First-principles data

V2SiO5 (space group Fddd) by r2SCAN+U => volume 11 A^3/atom
ZnGa2HfN4 (space group I-42m) by HSE06 hybrid DFT => calculated E_g^dir 3.89 eV, mass density 7.34 g/cc, ΔE vs. competing phases 103 meV per atom
monoclinic TaBP₂O₉ (space group P2/c, monoclinic) by r2SCAN meta-GGA => calculated band gap 4.4 eV
tetragonal Sr₃LaTi₄N₈ (space group P4mm, tetragonal) by r2SCAN, from the Fermi surface => average plasma frequency ω_p 2.39 eV
monoclinic CaLaCrO₄F₃ (space group Cc, monoclinic) by HSE06 hybrid DFT => HSE06-calculated scattering efficiency S of the strongest Raman band above 50 cm⁻¹ 45.9 10⁻⁹ per cm and steradian, HSE06 Raman efficiency summed over all non-longitudinal modes above 50 cm⁻¹ 515.3 10⁻⁹ per cm and steradian, HSE06 area fraction of the strongest peak in the Raman spectrum 9 %, ω_max(Γ) in HSE06 without LO-TO splitting 996 cm^-1
tetragonal MoO₂F (space group P4/mmm, tetragonal) by r2SCAN+U => ΔH_f -2.1 eV per atom
cubic Li₂IrAg (space group Fm-3m, cubic) by r2SCAN meta-GGA => calculated band gap 0.0 eV
NbMoN2 (space group P-6m2), spin-orbit: if heavy by phonons alone in r2SCAN, at 300 K => r2SCAN electron-phonon resistivity at room temperature, SOC-corrected where applicable 32.00 μΩ-cm, electron λ_mfp (300 K, r2SCAN, any SOC correction applied) 3.2 nm
cubic TiW (space group Fd-3m, cubic) by r2SCAN, from the Fermi surface => average plasma frequency ω_p 6.49 eV
tetragonal KNa₄Ca₄V₄O₁₆F (space group I-4, tetragonal) by HSE06 hybrid DFT => calculated E_g^dir 5.50 eV
tetragonal Ag₃NOF₈ (space group P4/n, tetragonal) by r2SCAN+rVV10 => shear modulus 14 GPa, Young's modulus E 37 GPa
orthorhombic SrCd₂Sb₂ (space group Pnma, orthorhombic) by r2SCAN+rVV10 => net spin moment 0.0 μ_B/atom
trigonal Zr₄CN₃ (space group P3m1, trigonal), (10-10) face by r2SCAN meta-GGA => surface energy γ 2.1 J m-2
cubic perovskite CsCdBr₃ (space group Pm-3m, cubic), temperature: 600, doping: 21 by r2SCAN's bands with HSE06's correction to the gap (with spin-orbit coupling) => calculated bandgap including spin-orbit coupling (negative if the bands overlap) 1.80 eV
tetragonal MgHgSn₂P₄ (space group I-4, tetragonal) by AMSET without the carriers' screening of phonons (r2SCAN's bands fitted to HSE06's, with spin-orbit coupling) => AMSET-calculated hole mobility μ_h at 600 K 36 cm² V⁻¹ s⁻¹, peak thermoelectric power factor (PF) for holes calculated with AMSET at 600 K 35.3 μW/(cm K²), AMSET thermopower at 600 K for 10¹⁹ cm⁻³ hole doping 440 uV/K, dimensionless figure of merit at 600 K, optimized over hole concentration, for an assumed phonon thermal conductivity 1.02, μ_h (AMSET, 600 K, second-best axis) 35 cm² V⁻¹ s⁻¹, Fröhlich scattering rate for holes in the pristine material at 600 K 72.1 per ps
rhombohedral CoPtO₂ (space group R-3m, rhombohedral), gap: HSE06 by an index that was given by hand (remark: with an index that was given by hand) => best focus (BF) difference between two pitches on the photomask 6.2 nm, thickness giving an optical density (OD) of 3 at a wavelength of 193 nm 70 nm, dense L/S contrast of the mask 98.8 %, Re(ñ) of the film at 193 nm 2.00, film k at 193 nm 1.52
Mo3C2 (space group Pnnm) by r2SCAN meta-GGA => shear modulus 175 GPa, Young's modulus E 442 GPa
orthorhombic Tl₄TiSnO₆ (space group Pmn2₁, orthorhombic) by r2SCAN+U => mass density 7.25 g/cc
CaFe2O4-type CaGa₂O₄ by r2SCAN0 => calculated E_g^dir 6.66 eV, calculated fundamental gap including spin–orbit effects 6.56 eV, mass density 5.75 g/cc, ΔE vs. competing phases 11 meV per atom
chalcopyrite MgSnP₂, wavelength: 470, thickness: 500, diameter: 20, bias: 1.2, gap: HSE06, bands: semilocal by a photodiode's simulation (drift-diffusion, with HSE06's gap and AMSET on r2SCAN's bands) => QE at 470 nm 95 %, saturation current density J_sat 9535.7 A/cm²
cubic Ru₂HfSi (space group Fm-3m, cubic), temperature: 300 by r2SCAN+rVV10 => lattice thermal conductivity along [001] at room temperature obtained by solving the BTE with r2SCAN force constants 16.99 W/(m·K)
orthorhombic BaSrMgP₂ (space group Cmc2₁, orthorhombic) by r2SCAN+rVV10 => mass density 3.66 g/cc, ΔE vs. competing phases 49 meV per atom, atomization energy per atom 3.82 eV per atom
trigonal Ag₂Al₇ (space group P-31m, trigonal), (2-1-12) face by r2SCAN meta-GGA => surface energy γ 0.9 J m-2
MgHg2CdTe4 (space group I-42m) by perturbation theory (r2SCAN) => high-frequency dielectric constant used as input to AMSET 8.9